Calculations on rutile TiO2 (+3% biaxial strain in the (100) plane, other dimensions held) with PBE yield a lowest ω_opt(Γ) (< 0 if imaginary) of -221.8 1/cm.
With MACE-MPA-0+D3(BJ) (machine-learned potential), we obtain for ScSi2TaO8 [#119] a lowest ω_opt(Γ) (< 0 if imaginary) of 140.7 1/cm.
Calculations on wurtzite AlSb with r2SCAN yield a lowest ω_opt(Γ) (< 0 if imaginary) of 50.42 1/cm.
With PBE, we obtain for CdZrCSe [#156] a lowest ω_opt(Γ) (< 0 if imaginary) of 71.97 1/cm.